First-principles data

We ran r2SCAN+rVV10 on CsLaBeSe3 (space group Cmcm, #63) and found that its energy above hull is 65 meV/atom, its cohesive energy is 4.48 eV/atom and its density is 4.57 g/cm³.
When C10H10Br6N2O2U (space group P-1, #2) is calculated with r2SCAN+rVV10, the electron density of states mass is 27 m_e, the effective density of conduction states at 300 K is 3.6e+21 per cm³, the distance to the next conduction band is 0.13 eV, the hole mass is 11 m_e, the hole density of states mass is 10 m_e and the effective density of valence states at 300 K is 8.4e+20 per cm³.
We ran DFT-r2SCAN on MnPdAuIn (space group F-43m) and found that its site moments (Mn) is 4.26 μB, its site moments (Pd) is 0.08 μB and its site moments (Au) is 0.04 μB.
We ran DFT-r2SCAN on NiGe2P3 (space group Imm2, #44) and found that its mean Bader basin volume (Ni) is 13.8 Å³, its mean Bader basin volume (Ge) is 16.6 Å³ and its mean Bader basin volume (P) is 21.1 Å³.